one-shot HSE06 on r²SCAN+rVV10 orbitals and geometries run on a free-standing (-101) film of 12 cation layers cut from monoclinic (P21/c) ZrO2, bare (remark: not checked against measurements) finished: γ_surf (mean of both faces) = 1.37 J m⁻², energy measured from that of the bulk P21/c monoclinic structure = 251.4 meV per cation
r²SCAN+rVV10 on rescaled PBEsol geometries run on nickel disilicide, (113) slab, fluorite structure, unreconstructed, terrace ending in a whole Si-Ni-Si layer, vicinal to (111), third lowest-energy edge termination in PBEsol at midway chemical potentials, whose least coordinated atom is Ni with 4 neighbours, with 1 fewer Si atom per period than the crystal and its terraces would have (remark: not checked against measurements) finished: γ_surf (chemical potentials midway between the pure elements' limits) = 1.86 J m⁻²
PBEsol on r²SCAN+rVV10 geometries run on unsupported 6-cation-layer Hf0.5Zr0.5O2 (001) slab cleaved from the monoclinic P21/c phase, Hf and Zr in alternate planes, 1×2 cell, bare (remark: not checked against measurements) finished: γ_surf (mean of both faces) = 1.50 J m⁻², energy measured from that of the bulk P21/c monoclinic structure = 416.5 meV per cation, E_rel of the parent crystal (reference: bulk monoclinic P21/c) = 0.1 meV per cation, unsigned vacuum potential jump ΔV_vac between opposite faces = 0.01 eV
LDA on r²SCAN+rVV10 geometries run on polar o-phase (Pca21) HfO2 (010) film with 6 layers of metal ions and vacuum on both sides, polar axis c, with 1 HF taken up on each face per 26 Å² cell (remark: not checked against measurements) finished: γ_surf (mean of both faces, relative to the crystal and free HF at 0 K) = 0.52 J m⁻², E_form from bulk monoclinic P21/c and free molecular HF at 0 K = 190.9 meV per cation, E_rel of the parent crystal (reference: bulk monoclinic P21/c) = 48.6 meV per cation, energy of adsorption on the initially bare film, per HF (negative when energetically favoured) = -2.647 eV
PBEsol on r²SCAN+rVV10 geometries run on substrate-free ultrathin film of anatase-type TiO2 (parent space group I41/amd, (100) orientation, 8 cation layers), 2×1 cell, with 4 × (O replaced by 2 F) on each face per 72 Å² cell (remark: not checked against measurements) finished: γ_surf (mean of both faces, relative to the crystal and free HF and H2O at 0 K) = -0.55 J m⁻², substitution energy per O replaced with 2 F, relative to the clean slab, with HF as reactant and H2O as by-product (negative if exothermic) = -1.393 eV, unsigned vacuum potential jump ΔV_vac between opposite faces = 0.00 eV
RPBE//rev-vdW-DF2 run on Ni2Si in Pnma, (102) surface, outer planes as cut: Si/Si/Si/Ni at depths of 0.0/0.1/0.2/0.4 Å, axes: 5.0 × 3.7 × 7.0 Å (remark: not checked against measurements) finished: γ_surf (at mid-range chemical potentials) = 1.80 J m⁻²
r²SCAN+rVV10//rev-vdW-DF2 run on orthorhombic hafnium monosilicide in Pnma, (011) slab, outer planes as cut: Si2/Hf2/Hf2/Si2 at depths of 0.0/0.8/1.6/2.4 Å, axes: 6.9 × 3.8 × 5.2 Å (remark: not checked against measurements) finished: γ_surf = 2.29 J m⁻²
r²SCAN on r²SCAN+rVV10 geometries run on free-standing SnO2(110) thin film (rutile, P42/mnm, 4 cation layers), 2×1 cell, with 2 HCl taken up on each face per 43 Å² cell (remark: not checked against measurements) finished: γ_surf (mean of both faces, relative to the crystal and free HCl at 0 K) = -0.22 J m⁻², energy relative to bulk rutile (P42/mnm) and isolated HCl at 0 K = -74.3 meV per cation, energy of adsorption on the initially bare film, per HCl (negative when energetically favoured) = -2.046 eV
LDA on r²SCAN+rVV10 geometries run on substrate-free film of 8 cation planes cut parallel to (100) from a halite-type GaN crystal (Fm-3m), bare (remark: not checked against measurements) finished: γ_surf (mean of both faces) = 1.25 J m⁻², E − E_bulk(wurtzite, P63mc) = 1046.1 meV per cation, energy of the crystal that it was cut from relative to the bulk wurtzite (P63mc) phase = 872.5 meV per cation, unsigned vacuum potential jump ΔV_vac between opposite faces = 0.00 eV